DFT results

crystal  case  theory  mean distance from Si to 6 O neighbours (for the defect's Si) [Å]
cassiterite (SnO2)  Si on the Sn site (Si_{Sn}), q = 0, D2h  PBEsol at r2SCAN's lattice  1.855